Within PBE, cobalt chromium iron oxide (Co2CrFe3O8) (R-3m) (under biaxial strain of +1.5% in the (0001) plane) is found to have a volume of 10.5 Å³/atom.